First-principles data

According to one-shot HSE06 on r²SCAN+rVV10 orbitals and geometries, an unsupported 3-cation-layer slab model of the rutile (P42/mnm) TiO₂ (110) surface (no adsorbates) (remark: not checked against measurements; these methods wrongly put other TiO2 phases below rutile) has a formation energy from the bulk rutile polymorph (P42/mnm) of 329.4 meV per cation.